Simulation summary

Calculations on the (010) 180° domain wall in orthorhombic Pca21 Zr0.821Ce0.179O2 (with the tetragonal pattern reversed and the polar layers in register, which is locally Pbca, one random arrangement of 168 sites) with LDA on r²SCAN+rVV10 geometries (remark: not checked against measurements) yield a DW energy of -19 mJ/m² and a mean barrier for the wall to move one step, held flat (with oxygen crossing the cation plane) of 296 mJ/m².

With LDA on r²SCAN+rVV10 geometries, we obtain for the (100) 180° domain wall in orthorhombic Pca21 ZrO2 (with the tetragonal pattern kept and the polar layers in register, strained across the polar axis by 0% along a and +3% along b) (remark: not checked against measurements) a DW energy of 170.1 mJ/m² and an energy barrier for collective wall migration by one step (O remains in its cation tetrahedron) of 87.8 mJ/m².

Calculations on the 180° domain wall on (31-40) in wurtzite AlP (an IDB* with a kink every 3½ cells, whose step moves those kinks) with DFT-r2SCAN (remark: not checked against measurements) yield a DW energy of 226.2 mJ/m², an areal energy barrier for rigid domain-wall motion by one step of 121.7 mJ/m² and a polarization difference across the domain wall of 183.9 μC cm⁻².

With DFT-PBEsol, we obtain for the 180° domain wall on the (31-40) plane in wurtzite SiC (an IDB* with a kink every 3½ cells, whose step moves those kinks) (remark: not checked against measurements) a DW energy of 526.4 mJ/m², an areal energy barrier for rigid domain-wall motion by one step of 263.5 mJ/m² and a polarization difference across the domain wall of 381.6 μC cm⁻².

Calculations on the 180° domain wall on (31-40) in wurtzite AlN (an IDB* with a kink every 3½ cells, whose step moves those kinks, at -1% biaxial strain across the polar axis) with DFT-r2SCAN (remark: not checked against measurements) yield a DW energy of 285.2 mJ/m², an areal energy barrier for rigid domain-wall motion by one step of 163.4 mJ/m² and a polarization difference across the domain wall of 278.8 μC cm⁻².

With HSE06 on r²SCAN+rVV10 geometries, we obtain for the 180° domain wall on the (10-10) plane in wurtzite Al0.750Sc0.250N (the zigzag inversion boundary IDB*, one random arrangement of 216 sites) (remark: not checked against measurements) a DW energy of 156 mJ/m² and a mean energy barrier for one-step propagation of a planar domain wall of 380 mJ/m².

With LDA on r²SCAN+rVV10 geometries, we obtain for the 180° domain wall on (10-10) in wurtzite Al0.926Sc0.037B0.037N (the zigzag inversion boundary IDB*, one random arrangement of 216 sites) (remark: not checked against measurements) a DW energy of 249 mJ/m² and a mean energy barrier for one-step propagation of a planar domain wall of 504 mJ/m².

Calculations on the 180° domain wall on the (10-10) plane in wurtzite Al0.917Y0.083N (the zigzag inversion boundary IDB*, one random arrangement of 216 sites) with PBEsol on r²SCAN+rVV10 geometries (remark: not checked against measurements) yield a DW energy of 180 mJ/m² and a mean energy barrier for one-step propagation of a planar domain wall of 481 mJ/m².

With DFT-r2SCAN, we obtain for the (010) 180° domain wall in orthorhombic Pca21 Zr0.75Hf0.25O2 (with the tetragonal pattern kept and the polar layers shifted by half a cell, cations ordered with one Hf in each 12-atom cell) (remark: not checked against measurements) a DW energy of 287.5 mJ/m², an energy barrier for collective wall migration by one step (O remains in its cation tetrahedron) of 64.3 mJ/m² and a cross-wall polarization change (O staying in its cation tetrahedron) of 103.6 μC cm⁻².

Calculations on the 180° domain wall on the (21-30) plane in wurtzite GaP (an IDB* with a kink every 2½ cells, whose step moves those kinks) with DFT-r2SCAN (remark: not checked against measurements) yield a DW energy of 286.5 mJ/m², an areal energy barrier for rigid domain-wall motion by one step of 196.0 mJ/m² and a polarization difference across the domain wall of 188.0 μC cm⁻².

With r²SCAN on r²SCAN+rVV10 geometries, we obtain for the 180° domain wall on the (11-20) plane in wurtzite Zn0.833Cd0.167O (the armchair inversion boundary, one random arrangement of 240 sites) (remark: not checked against measurements) a DW energy of 177 mJ/m² and a mean energy barrier for one-step propagation of a planar domain wall of 132 mJ/m².

With PBEsol on r²SCAN+rVV10 geometries, we obtain for the 180° domain wall on the (10-10) plane in wurtzite Al0.926Ca0.037Hf0.037N (the zigzag inversion boundary IDB*, one random arrangement of 216 sites) (remark: not checked against measurements) a DW energy of 209 mJ/m² and a mean energy barrier for one-step propagation of a planar domain wall of 446 mJ/m².

Calculations on the (010) 180° domain wall in orthorhombic Pca21 Hf0.5Zr0.5O2 (with the tetragonal pattern reversed and the polar layers shifted by half a cell, cations ordered in planes that alternate along c, at -3% biaxial strain across the polar axis) with DFT-r2SCAN (remark: not checked against measurements) yield a DW energy of 243.8 mJ/m², an energy barrier for collective wall migration by one step (O remains in its cation tetrahedron) of 348.3 mJ/m² and a cross-wall polarization change (O staying in its cation tetrahedron) of 124.7 μC cm⁻².

With PBEsol on r²SCAN+rVV10 geometries, we obtain for the 180° domain wall on the (11-20) plane in wurtzite Zn0.750Cd0.250O (the armchair inversion boundary, one random arrangement of 240 sites) (remark: not checked against measurements) a DW energy of 164 mJ/m² and a mean energy barrier for one-step propagation of a planar domain wall of 116 mJ/m².

With LDA on r²SCAN+rVV10 geometries, we obtain for the 180° domain wall on the (10-10) plane in wurtzite CuI (the zigzag inversion boundary IDB*, at +3% biaxial strain across the polar axis) (remark: not checked against measurements) a DW energy of 51.5 mJ/m² and an areal energy barrier for rigid domain-wall motion by one step of 130.6 mJ/m².

Calculations on the 180° domain wall on the (11-20) plane in wurtzite Ga0.500Sc0.500N (the armchair inversion boundary, one random arrangement of 240 sites) with LDA on r²SCAN+rVV10 geometries (remark: not checked against measurements) yield a DW energy of 182 mJ/m² and a mean energy barrier for one-step propagation of a planar domain wall of 100 mJ/m².

Calculations on the 180° domain wall on (21-30) in wurtzite GaN (an IDB* with a kink every 2½ cells, whose step moves those kinks, at +4% biaxial strain across the polar axis) with r²SCAN+rVV10 (remark: not checked against measurements) yield a DW energy of 303.1 mJ/m², an areal energy barrier for rigid domain-wall motion by one step of 157.6 mJ/m², a lattice depinning field of the domain wall moving as a whole, 0 K of 21 MV/cm and a polarization difference across the domain wall of 240.5 μC cm⁻².

Calculations on the (100) 180° domain wall in orthorhombic Pca21 HfO2 (with the tetragonal pattern reversed and the polar layers in register, at +1% biaxial strain across the polar axis) with r²SCAN+rVV10 (remark: not checked against measurements) yield a DW energy of 306.9 mJ/m², a domain-wall propagation barrier for one step of the whole wall, O crossing the cation plane of 25.3 mJ/m², a field that removes the barrier for the whole wall to move at 0 K (with oxygen crossing the cation plane) of 2.4 MV/cm, a ΔP across the domain wall (oxygen crossing the cation plane) of 138.1 μC cm⁻² and a domain-wall expansion (wall-normal) of -7 pm.

With PBEsol on r²SCAN+rVV10 geometries, we obtain for the 180° domain wall on the (10-10) plane in wurtzite Al0.741Sc0.130Y0.130N (the zigzag inversion boundary IDB*, one random arrangement of 216 sites) (remark: not checked against measurements) a DW energy of 146 mJ/m² and a mean energy barrier for one-step propagation of a planar domain wall of 349 mJ/m².

With HSE06 on r²SCAN+rVV10 geometries, we obtain for the (110) 180° domain wall in orthorhombic Pca21 Hf0.75Zr0.25O2 (a twin that exchanges a and b, by the operation (b,a,-c), cations ordered with one Zr in each 12-atom cell) (remark: not checked against measurements) a DW energy of 495.8 mJ/m² and an energy barrier for collective wall migration by one step (O remains in its cation tetrahedron) of 90.7 mJ/m².

With LDA on r²SCAN+rVV10 geometries, we obtain for the 180° domain wall on the (10-10) plane in wurtzite Al0.796Sc0.204N (the zigzag inversion boundary IDB*, one random arrangement of 216 sites) (remark: not checked against measurements) a DW energy of 190 mJ/m².

Calculations on the 180° domain wall on the (10-10) plane in wurtzite Al0.741Ca0.130Si0.130N (the zigzag inversion boundary IDB*, one random arrangement of 216 sites) with HSE06 on r²SCAN+rVV10 geometries (remark: not checked against measurements) yield a DW energy of 154 mJ/m² and a mean energy barrier for one-step propagation of a planar domain wall of 598 mJ/m².

Calculations on the 180° domain wall on (11-20) in wurtzite ZnO (the armchair inversion boundary, at -1% biaxial strain across the polar axis) with r²SCAN+rVV10 (remark: not checked against measurements) yield a DW energy of 228.4 mJ/m², an areal energy barrier for rigid domain-wall motion by one step of 154.3 mJ/m², a lattice depinning field of the domain wall moving as a whole, 0 K of 19 MV/cm and a polarization difference across the domain wall of 179.4 μC cm⁻².

With r²SCAN+rVV10, we obtain for the 180° domain wall on (11-20) in wurtzite CuBr (the armchair inversion boundary, at -3% biaxial strain across the polar axis) (remark: not checked against measurements; a lower form on the path isn't counted) a DW energy of -16 mJ/m².